the aqueous equilibrium [WO2(OH)2(H2O)2] + C2H4O2 ⇌ [WO2(C2H3O2)(OH)(H2O)2] + H2O, ligand, in any protonation state: acetate by ωB97M-V/SMD//B3LYP-D4 with 12 explicit outer waters (remark: not checked against measurements, and ωB97M-V/SMD's mean absolute error on binding constants is 2.5 log units) => log10 of the equilibrium constant at 25 °C 1.6, standard Gibbs energy of reaction at 25 °C -9.1 kJ/mol
aqueous equilibrium [MoO3(HPO4)]²⁻ + H3PO4 + H2O ⇌ [MoO2(HPO4)(H2PO4)(OH)(H2O)]²⁻, ligand, in any protonation state: phosphate by r2SCAN-D4/SMD//B3LYP-D4 with 12 explicit outer waters (remark: not checked against measurements, and ωB97M-V/SMD's mean absolute error on binding constants is 2.5 log units) => log10 of the equilibrium constant at 25 °C -1.9
reaction of aqueous ReO3(OH)(H2O) with C3H4O4 to form ReO3(C3H3O4)(H2O)2, ligand, in any protonation state: malonate by LC-ωPBE-D3(BJ)/SMD//B3LYP-D4 with no outer waters (remark: not checked against measurements, and ωB97M-V/SMD's mean absolute error on binding constants is 9.3 log units) => log10 of the equilibrium constant at 25 °C -3.8
aqueous 1:1 reaction between [Hf(OH)6]²⁻ and neutral C2H5NO2 yielding [Hf(C2H3NO2)(OH)4]²⁻ with loss of 2 H2O, ligand, in any protonation state: acetohydroxamate by LC-ωPBE-D3(BJ)/SMD//B3LYP-D4 with no outer waters (remark: not checked against measurements, and ωB97M-V/SMD's mean absolute error on binding constants is 9.3 log units) => log10 of the equilibrium constant at 25 °C 5.6